Simulation summary

According to r²SCAN, the (110) Pt4Pd5Zn surface (#47) (6.7 Å thick layer) has a density of states within about 0.2 eV of the Fermi level of 1.576 states/eV per atom. At the PET-MAD-S 1.6+D3(BJ) (machine-learned potential) level, MgHg4Se5 (#119) shows a shear modulus (Hill average) of 12.69 GPa, a Young's modulus (Hill average) of 35.00 GPa, an elastic constant C11 of 70.42 GPa, an elastic constant C12 of 31.44 GPa, an elastic constant C13 of 44.25 GPa and an elastic constant C33 of 55.66 GPa.